Calculated properties

orthorhombic FeCoPd [#25] / GGA-PBEsol / crystallographic density Dx 9.923 g/cm³ / average distance from each atom to its closest neighbor 2.477 Å / unit cell dimension a 2.631 Å / b lattice parameter 3.545 Å / c 7.938 Å / average of the 12 shortest interatomic distances from the Pd site 2.629 Å
BeSe [Fm-3m] / r²SCAN / crystallographic density Dx 4.916 g/cm³ / average distance from each atom to its closest neighbor 2.458 Å / unit cell dimension a 4.917 Å / shortest distance between beryllium and a neighbouring atom 2.458 Å; vs experimental value: BeSe (F-43m): density 4.32 g/cm³
InAlSb2 [Ima2] / GGA-PBEsol / crystallographic density Dx 5.022 g/cm³ / average distance from each atom to its closest neighbor 2.708 Å / unit cell dimension a 8.966 Å / b lattice parameter 8.966 Å / c 12.68 Å
monoclinic MgCdCo2O4 [#6] / GGA-PBEsol / crystallographic density Dx 5.308 g/cm³ / average distance from each atom to its closest neighbor 1.972 Å / unit cell dimension a 5.292 Å / b lattice parameter 3.274 Å / c 5.753 Å / conventional unit cell angle β 90.79 °